DFT results

Task: estimate the r2SCAN+rVV10 result for single Ti atom on freestanding 1T-TiS2 monolayer with two S vacancies at nearest sites on opposite faces (remark: not checked against measurements; the empty opening is metastable; a trap on the path costs more to leave).
Answer: barrier to pass through the sheet from where it lands 0.71 eV

Task: estimate the LAK on r2SCAN geometries result for an O atom (neighbours Ga at 1.89 Å (which has 3 O), Ga at 1.97 Å (4 O), In at 2.12 Å (5 O); 2.36 Å from the defect) at an O vacancy (charge +1; the missing O was bonded to 2 In, 1 Ga and 1 Zn; nearest metals Ga at 1.8 Å, Zn at 2.3 Å, In at 2.4 Å, In at 3.1 Å and Ga at 3.7 Å) in amorphous InGaZnO4 of low density (5.24 g/cm³) (remark: a learned potential made the glass; this form is never the stable one in HSE06).
Answer: net s spin on the atom (in its PAW sphere) 0.011 electrons and net p spin on the atom (in its PAW sphere) 0.059 electrons

Task: estimate the rev-vdW-DF2 result for yttrium atom replacing tellurium in a free-standing 2H-MoTe2 monolayer (remark: such values missed their lab check).
Answer: transition level above valence band (+1/0) 0.12 eV, transition level below conduction band (+1/0) 0.98 eV, transition level relative to the vacuum level (+1/0) -4.96 eV, transition level above valence band (0/-1) 0.87 eV, transition level below conduction band (0/-1) 0.24 eV and transition level relative to the vacuum level (0/-1) -4.21 eV

Q: What does PBEsol with a finer k-mesh on r2SCAN+rVV10 geometries give for (0001)-oriented wurtzite Al0.67Sc0.33N between short-circuited titanium-terminated TiN(111) electrodes (8 cation planes thick, ordered alloy with zigzag chains of the rarer cation, rock-salt TiN strained to fit the film, abrupt single-domain model, with 1 N added for each outermost cation at its top interface, at the bottom electrode) (remark: the same calculation in r2SCAN+rVV10 missed its lab check; the electrode is strained by up to 5.6%; an electrode reconstructed; includes any change in the interface's bonding)?
A: The change in the electron barrier on polarization switching (pointing away from the electrode minus toward it) is -0.87 eV.

Task: estimate the RPBE ΔSCF on r2SCAN+rVV10 geometries result for a Cl atom (bonded to Si, and to Ru of the surface; Cl-Si 2.20 Å, Cl-surface Ru 2.56 Å) of intact adsorbed Si2Cl6 on Ru(0001), with a quarter layer of O in hcp hollows (2×2) (coverage 0.99 per nm²) (remark: its lab check passed, but had no case like this; at best metastable, as a reacted form is lower).
Answer: core-level Cl 2p3/2 binding energy (from the Fermi level, calibrated to one measured line) 199.03 eV

Task: estimate the ωB97X-D3(BJ) result for SiBr4 + SiH4 → SiH3SiBr3 + HBr (silylation, gas phase).
Answer: activation entropy at 298 K and 1 bar (from separated reactants, singlet path) -126.0 J/(mol K) and zero-point contribution to the activation enthalpy (from separated reactants, singlet path) -0.7 kJ/mol

Q: What does r2SCAN+rVV10//rev-vdW-DF2 give for BH3* on B-precovered Ir(111), 21.3 B nm⁻² (slab cell with a surface area of 1.03 nm²) (remark: the same calculation in rev-vdW-DF2 missed its lab check on clean surfaces; the surface itself rearranges; the search may have missed a lower arrangement of the layer)?
A: The adsorption energy (negative if bound) is -2.39 eV and the change in adsorption energy from the clean surface (positive if weaker) is 0.83 eV.

Q: What does HSE06 ΔSCF on r2SCAN+rVV10 geometries give for a C atom (bonded to 3 H and C; C-C 1.52 Å; one of 2 alike) of intact adsorbed Hf(NEtMe)4 on SiO2 (amorphous, 4.1 surface OH per nm²) (adsorbed at an areal density of 0.69/nm²) (remark: its lab check passed, but had no case like this; one small patch, and a learned potential made the glass; the surface is metastable, as it has a lower form; at best metastable, as a reacted form is lower)?
A: The core-level C 1s binding energy (from the vacuum level of the adsorbate-free surface, calibrated to one measured line) is 289.83 eV.

Q: What does optB88-vdW//rev-vdW-DF2 give for the elementary step cyclo[C(CHC)CHCHCHCH]_ads → cyclo[C(CHC)CCHCHCH]_ads + H_ads at the Al-terminated RuAl(100) surface (remark: the same calculation in rev-vdW-DF2 missed its lab check; the program warned about an electronic state)?
A: The activation barrier from the adsorbed reactant is 1.50 eV.

Q: What does PBE0-D3(BJ) give for the gas-phase reaction AlMe2Cl(OH2) → AlMe2Cl + H2O?
A: The Al-O distance to the leaving ligand in the reactant is 2.018 Å, the total Wiberg-Mayer bond order to the leaving ligand is 0.32, the relaxed force constant of the bond that breaks is 85 N/m, the Bader charge on the leaving ligand in the reactant is -0.01 e and the electronic dissociation energy to unrelaxed fragments is 105 kJ/mol.

Q: What does LAK + Boltzmann transport with a constant mean free path give for Hf2Pt3 (space group I4/mmm) (r2SCAN structure) (remark: the same calculation in r2SCAN missed its lab check; the lattice has imaginary phonons at 295 K in one or more functionals; a component's sign depends on the scattering that is assumed)?
A: The ordinary weak-field Hall coefficient at 295 K (negative if electron-like) (field along a) is 1.34 ×10⁻¹⁰ m³/C, the ordinary weak-field Hall coefficient at 295 K (negative if electron-like) (field along c) is 0.107 ×10⁻¹⁰ m³/C and the ordinary weak-field Hall coefficient at 295 K (negative if electron-like) (averaged over directions) is 0.931 ×10⁻¹⁰ m³/C.

Task: estimate the r2SCAN + transition-state theory with a kT/h prefactor result for Si dangling-bond defect backed by Ge, O and Si, one each, near the interface of HfO2/SiO2 on Si0.75Ge0.25(001) strained to Si (0.6 Å into the Si0.75Ge0.25 from interface 1, the upper (001) face of Si0.75Ge0.25 against SiO2, total charge 0, reaction: Si-H + H2O → Si-OH + H2) (remark: one path at one site in one model; not checked against measurements).
Answer: log10 of the zero-point-corrected forward rate per second (at 125 °C) -29.4 and log10 of the zero-point-corrected forward rate per second (at 400 °C) -11.9

Q: What does HSE06 hybrid DFT give for interstitial H in a stack of monoclinic HfO2(010) between Mo(110) electrodes with 5.6 more O per nm² (1.6 Å from the electrode's outer plane at interface 1, 9.4×10¹³ per cm²) (remark: one site in one model; not checked against measurements)?
A: The formation energy at the electrode's Fermi level (against H2 molecules) is -0.59 eV.

Q: What does HSE06 hybrid DFT give for N on O's site next to N on O's site in wurtzite ZnO (space group P63mc) (charge -1, spin 1/2, about Cs symmetry, nucleus: O with 4 Zn at 1.96 to 2.02 Å, 3.22 Å from the atom with the most spin, mean of 2 alike)?
A: The isotropic ¹⁷O hyperfine coupling a is -5.44 MHz, the axial ¹⁷O hyperfine coupling b (A∥ = a + 2b) is -2.87 MHz, the quadrupole coupling eQVzz/h of ¹⁷O is 0.29 MHz, the field-gradient asymmetry η is 0.35, the net spin on the atom (in its Voronoi cell) is 0.016 electrons and the net s spin on the atom (in its PAW sphere) is 0.001 electrons.

Q: What does ωB97M-V//ωB97X-D3(BJ) give for gaseous Al(iPr)2 (name: diisopropylaluminium)?
A: The adiabatic ionization energy is 5.82 eV.

Q: What does r2SCAN+rVV10 give for the reaction [CHO2]* + Ru(tmm)(CO)3 → [CHO2]Ru(tmm)(CO)2* + CO (Ru(tmm)(CO)3 = tricarbonyl(trimethylenemethane)ruthenium) at a full inhibitor layer of HCOOH (bound by HCOOH + NH2* → CHO2* + NH3; 4.3 per nm²), less one molecule per cell, on amorphous Si3N4 with surface densities of 4.3 NH2 and 4.3 NH per nm² (in-plane cell area 1.16 nm²) (remark: one patch of a glass that a learned potential made; the slab has a lower form)?
A: The reacting Ru-O distance at the transition state is 2.74 Å and the reacting Ru-C distance at the transition state is 2.80 Å.

Q: What does optB88-vdW//rev-vdW-DF2 give for the reaction Ti(N(CH3)2)2Cp(NH)* + H* → Ti(N(CH3)2)Cp(NH)* + HN(CH3)2* on N/Ti-terminated TiN(100) (remark: the same calculation in rev-vdW-DF2 missed its lab check)?
A: The activation barrier from the separately adsorbed reactants is 1.12 eV.

Q: What does PBEsol ΔSCF on r2SCAN+rVV10 geometries give for an F atom (bonded to C, and to Hf of the surface) of intact adsorbed hexafluoroacetylacetone (enol) on hydroxylated monoclinic HfO2(-111), with 2.3 terminal OH and 2.3 bridging OH per nm² (coverage 0.76 per nm²) (remark: not checked against measurements; at best metastable, as a reacted form is lower; a bond of the surface opens)?
A: The core-level F 1s binding-energy shift (relative to F bonded to C in gaseous Hhfac, 1.35 Å from its heavy neighbour) is -1.46 eV.

Q: What does r2SCAN on HSE06 geometries give for a vacancy in diamond (C) (charge +1, spin 1/2, about C2v symmetry, nucleus: C with 4 C at 1.48 to 1.55 Å, 1.48 Å from the atom with the most spin, mean of 2 alike)?
A: The net spin on the atom (in its Voronoi cell) is 0.001 electrons.

Task: estimate the r2SCAN+rVV10//rev-vdW-DF2 result for the elementary step N2H4* + Cl* ⟶ NH2NH* + HCl* on Cl-precovered Rh(111) at 6.0 Cl per nm² (slab cell with a surface area of 1.01 nm²) (remark: not checked against measurements; the slab's lower magnetic state isn't used).
Answer: reaction energy (each species adsorbed separately) 0.97 eV

Q: What does r2SCAN+rVV10 give for one Xe atom in phosphosilicate glass with one P to eight Si (modelled as Si32P4O74) (remark: not checked against measurements; the glass is a bond-switching model; in some cells the gas only turns or shifts at the saddle, or counted from a lower form of the glass)?
A: The barrier to permeation (highest point of the easiest path through the glass, relative to the free gas, median over 5 cells) is 2.31 eV, the barrier to permeation with zero-point energy (highest point of the easiest path through the glass, relative to the free gas, median over 5 cells) is 2.33 eV, the barrier to diffusion (highest point of the easiest path through the glass, relative to the lowest site, median over 5 cells) is 2.34 eV and the barrier to diffusion with zero-point energy (highest point of the easiest path through the glass, relative to the lowest site, median over 5 cells) is 2.35 eV.

Task: estimate the HSE06 on r2SCAN geometries result for a hydroxyl's H at interstitial H (charge +1) in indium zinc oxide (amorphous, 1 In per 1 Zn) (remark: such values missed their lab check, which had only other elements; a learned potential made the glass; some sites aren't minima in HSE06; most sites include a lasting rearrangement of the glass).
Answer: size of the quadrupole coupling C_Q of ²H (mean over the 3 sites where its O is bonded to 1 In and 2 Zn) 0.256 MHz and size of the quadrupole coupling C_Q of ²H (mean over the 3 sites where its O is bonded to 3 Zn) 0.192 MHz

Q: What does B2GP-PLYP-D3(BJ)//ωB97X-D3(BJ) give for the gas-phase ion-pair dissociation e⁻ + NbO2 → NbO⁺ + O⁻ + e⁻ (remark: not checked against measurements)?
A: The thermochemical threshold energy at 0 K is 12.47 eV.

Q: What does rev-vdW-DF2//r2SCAN+rVV10 give for the reaction O-H* + MoF6 → O-MoF5* + HF at a full inhibitor layer of ethanol (bound by EtOH + OH* → C2H5O* + H2O; 5.4 per nm²) on a-Al2O3 with an OH site density of 7.2 sites/nm² (in-plane cell area 1.11 nm²) (remark: not checked against measurements; one patch of a glass that a learned potential made; the slab has a lower form)?
A: The reaction energy (from the separated reactants to the separated products) is -0.21 eV.

Task: estimate the r2SCAN+rVV10 result for antipolar o-ZrO2 (Pbca) with Ti substituted at 6.25% of the cation sites (coherent with the (001) plane of the polar phase at +2% biaxial strain, in its own most stable orientation, one SQS supercell (Zr30Ti2O64)).
Answer: effective coordination number of Ti 6.1, mean bond length of Ti 2.048 Å, effective coordination number of Zr 6.8, mean bond length of Zr 2.161 Å, effective coordination number of O 3.4 and mean bond length of O 2.149 Å

Task: estimate the DFT (PBEsol) result for monoclinic HfO2, space group P21/c, doped with magnesium (3.12% of cation sites) and containing 1.56% compensating oxygen vacancies (zero pressure, one Hf31MgO63 SQS) (remark: not checked against measurements).
Answer: calculated band gap (counting any defect levels) 3.97 eV

Task: estimate the r2SCAN+rVV10 result for an unsupported 8-cation-layer Hf0.5Zr0.5O2 (011) slab cleaved from the monoclinic P21/c phase (Hf and Zr on alternating planes, each surface covered with 3 H2O per 38 Å² cell) (remark: not checked against measurements; sensitive to the arrangement of H; the k-mesh can miss a band edge).
Answer: ionisation energy (face with the higher vacuum level) 6.01 eV, ionisation energy (face with the lower vacuum level) 5.96 eV, electron affinity (face with the higher vacuum level) 1.58 eV, electron affinity (face with the lower vacuum level) 1.53 eV and calculated band gap (counting any surface states) 4.43 eV

Task: estimate the r2SCAN meta-GGA result for an Au substitutional adjacent to the F interstitial in Si (charge +1, Cs but nearly C3v symmetry, atom: the defect's F, with 1 Si as neighbours) (remark: further local modes may be missing).
Answer: on-site force constant (stiffest axis, with all other atoms held) 30.6 eV/Å², on-site force constant (middle axis, with all other atoms held) 0.81 eV/Å² and on-site force constant (softest axis, with all other atoms held) 0.69 eV/Å²

Q: What does DD-PBE0 give for Cl_i defect in amorphous In-Ga-Zn oxide, cation ratio In:Ga:Zn = 3:1:1 (site where the -1 charge state is a chloride anion, Cl coordinated to three In atoms at 2.67, 2.85 and 2.90 Å, EF at the conduction band edge, with respect to 1/2 Cl2) (remark: a learned potential made the glass; not checked against measurements; one site in one model)?
A: The formation energy (charge -1) is -0.67 eV.

Task: estimate the ωB97M-V/C-PCM//B3LYP-D4 result for the aqueous cleavage of the Si-Si bond of SiH(OSiH3)(SiH3)-SiH3 (a cluster model of silicon's native oxide) by water (3 additional explicit water molecules, pure water, associative mechanism) (remark: this method missed its lab check).
Answer: Gibbs energy barrier at 25 °C (largest rise from the reactants or any minimum reached first) 118.2 kJ/mol and log10 of the Eyring rate per bond in s⁻¹ (25 °C, in pure water) -7.9

Task: estimate the r2SCAN+rVV10//rev-vdW-DF2 result for the reaction SiH2I2* → SiH2I* + I* on Mo(110) (remark: the same calculation in rev-vdW-DF2 missed its lab check; it probably has a faster way to split; no saddle, as the path falls straight to the products; a reactant or product has no intact minimum; further bonds break past the saddle).
Answer: energy of the proposed path's top relative to the gas-phase reactant -4.26 eV

Q: What does r2SCAN meta-GGA give for H_i defect in amorphous In-Ga-Zn oxide, cation ratio In:Ga:Zn = 5:1:3 (168-atom model no. 2, EF = E_CBM, chemical potential from ½H2) (remark: a learned potential made the glass; not checked against measurements; includes a lasting rearrangement of the glass)?
A: The formation energy at the most stable site (charge -1, as a hydroxyl beside two trapped electrons) is 0.33 eV.